otherwise H-covered Ge(001)-2×1, reaction PH3(g) → PH2* + H* (dissociative adsorption; PH2 goes to the Ge atom and H to the Sn atom) at the two atoms of one dimer (bare Ge and bare Sn), 2.56 nm² cell | r²SCAN+rVV10 (remark: this method missed its lab check on barriers) | activation energy with respect to the adsorbed reactant 0.98 eV | ETS relative to separated reactants -0.05 eV | backward reaction barrier 1.31 eV
Cl substituting for Cu at the coincidence interface of Al-terminated θ-CuAl2(001) with Ti(0001), one solute atom per 1.08 nm², matched at 3:15 surface cells, rotated by 15°, Ti strained by 0.1% and -3.6% | PBEsol (remark: the same calculation in r2SCAN missed its lab check; an idealized interface, with no sites tried inside the Ti; the partner has distorted; the interface was relaxed in a higher electronic state; the conductor would break within itself first) | change in ideal work of separation per segregant atom, Rice-Wang thermodynamic model, segregant on the CuAl2 fracture surface (negative if embrittling) -0.53 eV
gaseous AsHI⁺, cation of: hydridoiodoarsenic | ωB97M-V//ωB97X-D3(BJ) | multiplicity of the electronic ground state 1
gas-phase dissociative ionization e⁻ + CF3C≡CF → CF3CC⁺ (rearranged) + F + 2 e⁻, parent molecule: tetrafluoropropyne | CCSD(T)//ωB97X-D3(BJ) | reaction threshold energy from thermochemistry at 0 K 15.73 eV
MgO in Fm-3m | r2SCAN | highest bulk phonon frequency in the 160-atom supercell without LO–TO splitting 703 cm-1
amorphous In-Ga-Zn oxide (In:Ga:Zn = 5:1:6), O atom (neighbours Zn at 1.97 Å (which has 4 O), Zn at 1.97 Å (4 O), In at 2.08 Å (5 O), Zn at 2.19 Å (5 O)), defect-free, quenched sample 2, 1 eV broadening, energy scale calibrated to ZnO's measured peak | r²SCAN with a full core hole (remark: such values missed their lab check; a learned potential made the glass) | oxygen K-edge photoabsorption onset (defined by σ reaching 0.25 Mb) 531.62 eV | normalized first moment of the O K-edge XAS spectrum over 528–548 eV 538.54 eV | 1st peak energy in O K-XANES (of 4 peaks) 533.1 eV | O K-edge absorption peak energy (2nd of 4 peaks) 537.5 eV | photon energy at the 3rd of 4 O K-edge absorption maxima 542.1 eV | X-ray absorption peak energy Ep (O K edge, 4th of 4 peaks) 546.0 eV
vacuum-separated HfO2 (001) slab containing 6 cation planes and constructed from the non-centrosymmetric orthorhombic structure (space group Pca2_1), polar axis c, with 1 HCl taken up on each face per 26 Å² cell, faces named by its polarization as cut | PBEsol on r²SCAN+rVV10 geometries (remark: not checked against measurements; the film left that phase as it relaxed, and what it became depends on the search; sensitive to the arrangement of H) | vacuum level difference between the polar faces (positive minus negative) 0.55 eV
amorphous Al2O3 with 7.2 OH/nm², reaction triazole → C2H2N3* + H* (by N-H scission; triazole = 1,2,4-triazole), 1.11 nm² cell, gas at 10 Pa | transition-state theory on r²SCAN+rVV10 (remark: this method missed its lab check on sticking probabilities; includes a surface proton's move; one patch of a glass that a learned potential made; other bonds change too; the slab has a lower form; with estimated vibrations) | log₁₀ of the Arrhenius prefactor for the surface reaction starting from the adsorbed state, in s⁻¹, at 250 °C 12.1 | common logarithm of the forward reaction rate coefficient (per second, from the adsorbed state) at 250 °C 4.3
HBr-modified wurtzite ZnO(10-10) (0.7 molecules/nm² adsorbed on the clean surface), 1.34 nm² cell | r²SCAN+rVV10 | Bader charge state (average net charge) of newly added Br attached to 2 Zn -0.56 e | d(Br-Zn), mean for added Br bonded to 2 Zn 2.509 Å
amorphous 1:3:2 indium-gallium-zinc oxide, Ga atom (bonded to 4 O; 3.45 Å from the defect) at an O vacancy holding one H (charge +1; as H on metal; the missing O was bonded to 1 In, 1 Ga and 2 Zn; nearest metals Ga at 1.8 Å, Zn at 1.9 Å, In at 2.4 Å, Zn at 2.6 Å and Ga at 3.6 Å) | LAK on r²SCAN geometries (remark: such values missed their lab check; a learned potential made the glass) | quadrupole interaction constant C_Q of the ⁷¹Ga nucleus 19.8 MHz
Ti-alloyed polar Pca2₁ ZrO2 with Ti on 6.25% of cation sites, clamped to the polar phase's (111) plane at +3% biaxial strain, in its own lowest orientation, one quasi-random Zr30Ti2O64 cell | LDA (remark: not checked against measurements; the polar phase is strongly distorted; the best-oriented polar phase is strongly distorted) | relative energy with respect to the ferroelectric Pca2_1 film 0.0 meV per formula unit
amorphous SiO2 with Si-bound CH3 groups at an areal density of 4.1 nm⁻², reaction Ru(tmm)(CO)3 → RuC7H6O3(CH3)* (in which the surface's Si-C bond parts, with what it took from the surface in brackets; Ru(tmm)(CO)3 = tricarbonyl(trimethylenemethane)ruthenium), 1.45 nm² cell | optB88-vdW//r²SCAN+rVV10 (remark: r2SCAN+rVV10 missed its lab check on barriers; may include the release of crowding strain; one patch of a glass that a learned potential made; the saddle may be that of another motion; the slab may have a lower form) | energy barrier with respect to the adsorbed state 3.48 eV | ETS relative to the separated reactants 2.77 eV